{"formula": "tetragonal MgNiAu6", "sg": "P4/mmm, tetragonal", "case": "neutral magnesium antisite on the gold site (MgAu) (site 1 of 2), 32-atom cell", "xc": "GAM", "average DOS within approximately ±0.4 eV of the Fermi level [states/eV per atom]": 0.431}
{"formula": "hexagonal MnFeSi", "sg": "P-62m, hexagonal", "case": "aluminum substitutional on iron (AlFe), 11.1% Al", "xc": "hybrid DFT (HSE06)", "average DOS within approximately ±0.4 eV of the Fermi level [states/eV per atom]": 0.273, "spin polarization near the Fermi level [%]": -37.29, "total spin moment ms of the cell [μ_B]": 44.07, "max. atomic spin moment ms [μ_B]": 3.516}
{"formula": "rhombohedral W4Ni9", "sg": "R-3m, rhombohedral", "case": "neutral tungsten monovacancy (VW) (16-fold site), 52-atom cell", "xc": "DFT (PBEsol)", "average DOS within approximately ±0.4 eV of the Fermi level [states/eV per atom]": 1.207}
{"formula": "triclinic WAl5", "sg": "P-1, triclinic", "xc": "DFT (r2SCAN)", "average DOS within approximately ±0.4 eV of the Fermi level [states/eV per atom]": 0.247}
{"formula": "Ti2CF2", "case": "neutral F vacancy in a sheet, 45-atom cell", "xc": "MS1", "average DOS within approximately ±0.4 eV of the Fermi level [states/eV per atom]": 0.342}
{"formula": "tetragonal Al2NP", "sg": "P-4m2, tetragonal", "case": "oxygen substitutional on nitrogen (ON), 1 in 8", "xc": "DFT (LDA)", "average DOS within approximately ±0.4 eV of the Fermi level [states/eV per atom]": 0.064}
{"formula": "D022 tantalum trialuminide", "case": "beryllium substitutional on aluminum (BeAl) (site 1 of 2), 3.7% Be", "xc": "DFT (LDA)", "average DOS within approximately ±0.4 eV of the Fermi level [states/eV per atom]": 0.206}
{"formula": "MnFeGe", "sg": "P31m", "xc": "DFT (r2SCAN)", "average DOS within approximately ±0.4 eV of the Fermi level [states/eV per atom]": 0.589, "spin polarization near the Fermi level [%]": -65.43, "max. atomic spin moment ms [μ_B]": 3.389}
{"formula": "orthorhombic Zr3NiO", "sg": "Cmcm, orthorhombic", "case": "germanium substitutional on nickel (GeNi), 1 in 6", "xc": "N12", "average DOS within approximately ±0.4 eV of the Fermi level [states/eV per atom]": 0.713}
{"formula": "trigonal Ta5VC3", "sg": "P3m1, trigonal", "case": "neutral tantalum monovacancy (v_{Ta}) (site 3 of 5), 36-atom cell", "xc": "hybrid DFT (HSE06)", "average DOS within approximately ±0.4 eV of the Fermi level [states/eV per atom]": 0.275}
{"formula": "triclinic Sr2CaPt6PdB2", "sg": "P-1, triclinic", "case": "neutral platinum monovacancy (VPt), 36-atom cell", "xc": "r2SCAN+SOC", "average DOS within approximately ±0.4 eV of the Fermi level [states/eV per atom]": 0.254}
{"formula": "BaNb6ZnO9", "sg": "I212121", "case": "far pair", "xc": "hybrid DFT (HSE06)", "average DOS within approximately ±0.4 eV of the Fermi level [states/eV per atom]": 0.253}
{"formula": "Ba3CaIr2O9", "sg": "P-3m1", "case": "neutral O vacancy (next to 1 Ir), 30-atom cell", "xc": "hybrid DFT (HSE06)", "remark": "doubtful: the run may have ended in a false, metastable or unconverged electronic or spin state", "average DOS within approximately ±0.4 eV of the Fermi level [states/eV per atom]": 0.102}
{"formula": "trigonal AuCu7Sn8", "sg": "P-3m1, trigonal", "case": "neutral tin monovacancy (VSn) (site 3 of 4), 48-atom cell", "xc": "DFT (PBEsol)", "average DOS within approximately ±0.4 eV of the Fermi level [states/eV per atom]": 0.343}
{"formula": "FeNi3B2", "sg": "C2", "case": "Zn substituting for Ni (next to 4 B, 4 Fe and 7 Ni), 5.56% Zn", "xc": "DFT (PBEsol)", "average DOS within approximately ±0.4 eV of the Fermi level [states/eV per atom]": 0.687, "spin polarization near the Fermi level [%]": -24.84, "total spin moment ms of the cell [μ_B]": 12.45, "max. atomic spin moment ms [μ_B]": 1.873}
{"formula": "monoclinic In3GaS4Te2", "sg": "Cm, monoclinic", "case": "neutral sulfur self-interstitial (S_{i}), 30-atom cell", "xc": "DFT (PBEsol)", "average DOS within approximately ±0.4 eV of the Fermi level [states/eV per atom]": 0.045}
{"formula": "TaSiC2", "sg": "Cm", "case": "Ge substituting for C (site 5 of 8), 1 in 24", "xc": "HSE12s", "average DOS within approximately ±0.4 eV of the Fermi level [states/eV per atom]": 0.281}
{"formula": "orthorhombic Ge3Si6C", "sg": "Imm2, orthorhombic", "case": "neutral silicon antisite on the germanium site (SiGe) (site 1 of 3), 50-atom cell", "xc": "GFN1-xTB (tight binding)", "average DOS within approximately ±0.4 eV of the Fermi level [states/eV per atom]": 0.085}
{"formula": "Nb3Mo2", "sg": "I4/mmm", "case": "neutral Nb vacancy (14-fold site), 25-atom cell", "xc": "hybrid DFT (HSE06)", "average DOS within approximately ±0.4 eV of the Fermi level [states/eV per atom]": 0.710}
{"formula": "trigonal CoPd", "sg": "P3m1, trigonal", "case": "lithium substitutional on palladium (LiPd) (site 3 of 6), 5.56% Li", "xc": "hybrid DFT (HSE06)", "remark": "doubtful: the cell isn't fully relaxed", "average DOS within approximately ±0.4 eV of the Fermi level [states/eV per atom]": 0.346, "spin polarization near the Fermi level [%]": -27.92, "total spin moment ms of the cell [μ_B]": 41.19, "max. atomic spin moment ms [μ_B]": 2.347}
{"formula": "NbMo3N4", "sg": "P3m1", "case": "C substituting for N (site 4 of 8), 12.5% C", "xc": "AM05", "average DOS within approximately ±0.4 eV of the Fermi level [states/eV per atom]": 0.419}
{"formula": "tetragonal Ta4CoAl", "sg": "P4/mcc, tetragonal", "xc": "hybrid DFT (HSE06)", "average DOS within approximately ±0.4 eV of the Fermi level [states/eV per atom]": 0.591}
{"formula": "monoclinic Si3CSn2", "sg": "Cm, monoclinic", "case": "neutral silicon monovacancy (VSi) (site 3 of 3), 36-atom cell", "xc": "MS-B86bl", "average DOS within approximately ±0.4 eV of the Fermi level [states/eV per atom]": 0.195}
{"formula": "Ca6Au5Cu", "sg": "Cmmm", "case": "neutral Ca-on-Au antisite (site 1 of 3), 36-atom cell", "xc": "hybrid DFT (HSE06)", "average DOS within approximately ±0.4 eV of the Fermi level [states/eV per atom]": 0.561}